Compound & Symmetry & Case & Theory & Remark & Result & measured \\
\hline
CoAl(110)–LiGaO2(100) interface & - & - & r²SCAN+rVV10 with HSE06 band edges & - & n-type Schottky barrier height 1.47 eV & - \\
Al2CrIr2MnTi2 & No. 115 & - & r²SCAN + spin-orbit coupling & - & MAE per unit volume 0.015 MJ/m³; MAE 0.010 meV per magnetic atom & - \\
CrNiRh6 & No. 123 & - & r²SCAN + spin-orbit coupling & - & μ_orb of Cr (spins ∥ c) 0.012 μ_B; orbital moment per Cr atom (M ∥ a) 0.013 μ_B & - \\
stannite Ag2CdGeSe4 & No. 121 & Co on the Ge site (Co_Ge) & HSE06 hybrid DFT & - & acceptor level (−1/0) above Ev 0.20 eV; acceptor level (−1/0) below Ec 0.67 eV; double acceptor level (−2/−1) above Ev 0.59 eV; double acceptor level (−2/−1) below Ec 0.29 eV & - \\
AuScSi & No. 189 & Mössbauer signal from 197Au nuclei & r2SCAN meta-GGA & - & nuclear quadrupole splitting of Au -1.17 mm/s; zz component of the Au electric-field-gradient tensor in its principal axis system -9.85 ×10²¹ V/m²; EFG asymmetry parameter η at the Au site 0.89 & - \\
HfScZn2 & No. 123 & - & r2SCAN meta-GGA & - & plasma frequency ωp 3.50 eV; √⟨v_F²⟩ 3.68 ×10⁵ m/s; bulk resistivity × electron mean free path 16.2 ×10⁻¹⁶ Ω m²; min. plasma freq. 3.29 eV; Drude plasma energy (maximum over directions) 3.61 eV; ρλ along the most favorable axis 15.4 ×10⁻¹⁶ Ω m² & - \\
MgS & No. 160 & - & r2SCAN meta-GGA & - & dimensionless Fröhlich hole–phonon coupling constant 2.56; polaronic binding energy of a hole 142 meV & - \\
C6H3ClN3S2Se2 & No. 19 & - & r²SCAN+rVV10 & - & enthalpy of formation 0.15 eV atom⁻¹ & - \\
Cu3Ti4O12 & Im-3 & - & r2SCAN meta-GGA & - & TC 43 K; mean-field ordering temperature 65 K; ΘCW 65 K; energy span of the magnon dispersion 189 meV & - \\
Sc2(CN2)3 & R-3c & at 600 K & r2SCAN meta-GGA & - & wavenumber below which vibrational modes carry 50% of the heat current 76 cm-1; wavenumber below which vibrational modes carry 90% of the heat current 254 cm-1 & - \\
CdS & No. 160 & - & r²SCAN+rVV10 & - & entropy of lattice vibrations at 50 K 13.2 J/(mol K); entropy of lattice vibrations at 100 K 29.6 J/(mol K); entropy of lattice vibrations at 200 K 55.0 J/(mol K); entropy of lattice vibrations at 298 K 72.8 J/(mol K); entropy of lattice vibrations at 600 K 106.2 J/(mol K); entropy of lattice vibrations at 1000 K 131.4 J/(mol K) & CdS (P63mc): standard entropy = 17 cal/(mol K) (298.16 K) \\
non-crystalline Ge31Sb18Te34Se17 (at.%) & - & - & r²SCAN with HSE06's shift & a learned potential made the glass; this method failed a lab check: Tauc gap, between like materials & theoretical band gap energy by the Tauc method 0.509 eV & - \\
FeMn2O4 & No. 15 & - & r²SCAN+U & - & stiffness coefficient c44 68.2 GPa; stiffness coefficient c55 71.4 GPa; stiffness coefficient c66 88.5 GPa; stiffness coefficient c15 -0.5 GPa; stiffness coefficient c25 7.0 GPa; stiffness coefficient c35 -2.5 GPa & - \\
InN & - & S on the N site (S_N), host decomposition products as atomic reservoirs & r²SCAN with HSE06 band edges & further charges may be stable; Its formation energy is below zero at every Fermi level, so either the crystal takes up this defect in bulk, or a competing phase that would limit it isn't listed & E_form (EF at midgap) -0.64 eV & - \\
a-Ta39Ti29Nb8B24 (at.%) & - & - & r2SCAN meta-GGA & a learned potential made the glass; the density missed its lab check & modulus of elasticity 141.193 GPa; mean coordination by solid-angle shells 11.860; mean bond length by solid-angle shells 2.799 Å & - \\
Al5Sc4Y & No. 123 & neutral Y vacancy (V_Y), Y-rich & r2SCAN meta-GGA & - & formation energy before geometry optimization 2.08 eV & - \\
Ba2Mg6RhZn & No. 166 & - & r2SCAN meta-GGA & - & mean Bader atomic volume of barium 33.5 Å^3; mean Bader atomic volume of magnesium 14.2 Å^3; mean Bader atomic volume of rhodium 65.6 Å^3; mean Bader atomic volume of zinc 60.6 Å^3 & - \\
AuBr7Rb4 & No. 12 & Mössbauer signal from 197Au nuclei & r²SCAN+rVV10 & - & nuclear quadrupole splitting of Au -2.74 mm/s; zz component of the Au electric-field-gradient tensor in its principal axis system -25.7 ×10²¹ V/m²; EFG asymmetry parameter η at the Au site 0.15 & - \\
SrVRh2 & P4/mmm & - & r2SCAN meta-GGA & - & TC 68 K; mean-field ordering temperature 88 K; ΘCW 88 K; Dsw 571 meV Å²; micromagnetic exchange stiffness 2.4 pJ/m & - \\
CeHf3O8 & No. 2 & hole-type charge carriers & HSE06 + spin-orbit coupling & - & max. power factor/τ (T = 900 K) 18 ×10¹⁰ W/(m K² s) & - \\
Al2GeRu3 & No. 65 & - & r2SCAN meta-GGA & - & minimum Drude plasma frequency over polarization directions 5.59 eV; energy of the lowest-lying plasmon 23.23 eV; hyperbolic spectral bandwidth Δ(ħω) 0.00 eV & - \\
BIr2RuY & No. 123 & - & r2SCAN meta-GGA & - & B quadrupolar coupling constant CQ (absolute value) 0.103 MHz; position of the highest-frequency peak in the boron NQR spectrum 0.052 MHz & - \\
Mn2RhSi & No. 216 & - & r²SCAN + spin-orbit coupling & - & m_orb(Rh) for M ∥ [1 −1 1] 0.008 μ_B; m_orb(Si) for M ∥ [1 −1 1] -0.003 μ_B; m_orb(Rh) for M ∥ [110] 0.020 μ_B; m_orb(Si) for M ∥ [110] 0.000 μ_B & - \\
Al7Au2Y3 & No. 166 & Mössbauer signal from 197Au nuclei & r2SCAN meta-GGA & - & nuclear quadrupole splitting of Au -1.41 mm/s; zz component of the Au electric-field-gradient tensor in its principal axis system -13.2 ×10²¹ V/m²; EFG asymmetry parameter η at the Au site 0.00 & - \\
Co3La2 & No. 43 & - & r²SCAN + spin-orbit coupling & - & MAE per unit volume 0.17 MJ/m³; MAE 0.037 meV per magnetic atom; magnetocrystalline anisotropy field μ₀H_A 1.2 T; magnetic hardness parameter 1.33; BH_max limit 25 kJ/m³ & - \\
CaAl2SiO4(OH)4 & I41/a & at 300 K & r2SCAN meta-GGA & - & wavenumber below which vibrational modes carry 90% of the heat current 288 cm-1 & - \\
CaCoO(AsO4) & P212121 & - & r²SCAN+U & - & enthalpy of formation -1.97 eV atom⁻¹ & - \\
GdHO5S & No. 14 & T = 300 K & r2SCAN meta-GGA & - & median mean free path of heat-carrying phonons 15 nm & - \\
Ga4MgO7 & No. 15 & Ga self-interstitial (Ga_i) & HSE06 hybrid DFT & - & transition level (+1/+3) above Ev 3.35 eV; transition level (+1/+3) below Ec 1.16 eV & - \\
As2BaIn2 & No. 10 & - & HSE06 + spin-orbit coupling & - & intrinsic conductivity normalised by the scattering time τ along the axis of highest σ at 300 K 2.9e-06 ×10¹⁸ per Ω m s; intrinsic conductivity per relaxation time σ/τ at 300 K along the second most conductive axis 2.3e-06 ×10¹⁸ per Ω m s & - \\
AlRhY4 & No. 216 & neutral Al vacancy (V_Al), Al-rich & r2SCAN meta-GGA & ends as Rh on Al's site, 4.9 Å from a vacancy of Rh & change in total magnetic moment 0.0 μ_B & - \\
Au2SiSrZn & No. 119 & Mössbauer signal from 197Au nuclei & r2SCAN meta-GGA & - & nuclear quadrupole splitting of Au 2.12 mm/s; zz component of the Au electric-field-gradient tensor in its principal axis system 18.2 ×10²¹ V/m²; EFG asymmetry parameter η at the Au site 0.78 & - \\